crystal, symmetry, system, theory, remark, result
CaMg2S3(010) surface, Immm, 13.5 Å slab, HSE06, -, calculated bandgap 4.15 eV
CuClI, P-1, "(100) surface, 8.1 Å film", LDA, -, electronic density of states near the Fermi level (within about 0.2 eV) 1.157 states/eV per atom
Cs2AgAuCl6, I4/mmm, "Cl-site F (next to 1 Ag), 1 out of 24", r2SCAN0, -, calculated electronic gap between occupied and empty levels 2.259 eV
Sc4PdZnGa2, R-3m, "(11-20) surface, 11.7 Å film", HSE06, -, electron work function 3.83 eV
Cd4FeOTe3Se, P1, -, SCAN+rVV10, doubtful: it includes the strain energy of another functional's geometry, formation energy referenced to the I-4 phases of Cd4FeOSe4 and Cd4FeOTe4 5.847 meV/atom
MgZnSn3O8, Cm, "neutral Sn monovacancy (site 1 of 2), 26-atom supercell, referenced to the pure elements", r2SCAN, -, defect formation enthalpy ΔH_f 10.47 eV
LaCN2F, P21/m, "(110) surface, 9.4 Å film", r2SCAN, -, calculated smallest direct gap 3.463 eV
HfZrS2Te2, P2/m, "2D sheet, 3 layers thick", r2SCAN+D3(BJ), -, cleaving energy 0.36 J/m2
Sr2Mn2SnO8(110) surface, C2/m, 10.4 Å slab, r2SCAN+rVV10, -, E_vac − E_CBM 3.39 eV
AuSnSb2(110) surface, I-42d, 9.0 Å slab, r2SCAN+D3(BJ), doubtful: it includes the strain energy of another functional's geometry, surface formation energy 0.54 J/m2
GeSeTe, C2, "neutral Te-on-Se antisite, 36 atoms per supercell", PBEsol+D3, -, calculated widest gap in the density of states around E_F 0.287 eV; calculated electronic gap between occupied and empty levels 0.287 eV
ScZn3InO6, R3m, "neutral Zn monovacancy (site 3 of 3), 33 atoms per supercell", r2SCAN, "doubtful: the cell, or its vacuum, may be too small for this result", average outward movement of the atoms coordinating the defect site 1.180 angstrom; maximum change in position of a host atom 1.503 angstrom
Ca2MgZn4Ge3, P-4m2, "Mg-site In, 1 out of 4", LDA, -, electronic density of states near the Fermi level (within about 0.4 eV) 0.210 states/eV per atom
TaNb12Sb3, Pmmm, "Nb-site Ti (site 3 of 5), doped with 4.17% titanium", HISS, -, electronic density of states near the Fermi level (within about 0.4 eV) 0.521 states/eV per atom
BaCu2O2, I41/amd, "Cu-site Cd, 1 out of 12", LDA+U, "doubtful: the moment doesn't fit the electron count, so bands are partly filled on this k-mesh", calculated widest gap in the density of states around E_F 1.084 eV; calculated electronic gap between occupied and empty levels 0.000 eV
γ′-TaCo3, -, "Co-site Cr, 1 out of 24", PBEsol, -, a 3.598 angstrom; mean dopant-site bond length (CN = 12) 2.561 angstrom; change in cell volume per atom 0.761 %